Simulation summary

## TaNb4C5 (space group R-3m), neutral missing Nb atom (site 1 of 2), 40-site supercell, all Δμ = 0 relative to the elemental phases
GGA-PBEsol results
defect formation enthalpy ΔH_f: 4.97 eV

## (010)-oriented IrPTe surface (space group Pmn2_1), 19.6 Å thick film
SOGGA results
surface energy σ: 1.55 J m⁻²

## YNi2Sb2 (space group P4/nmm)
HSE results
remark: doubtful: it includes the strain energy of another functional's geometry
E_f: -0.70 eV/atom

## ZnTiF6 (zinc hexafluorotitanate) (space group R-3), (11-20) face, 13.3 Å thick film
LDA results
electron affinity (EA): 6.84 eV